gas-phase reaction La(iPrCp)3 → La(iPrCp)2 + iPrCp by PBE0-D3(BJ) -> shortest La-C distance to the leaving ligand in the reactant 2.791 Å, longest La-C distance to the leaving ligand in the reactant 2.870 Å, total Wiberg-Mayer bond order to the leaving ligand 1.04, Bader charge on the leaving ligand in the reactant -0.62 e, electronic dissociation energy to unrelaxed fragments 465 kJ/mol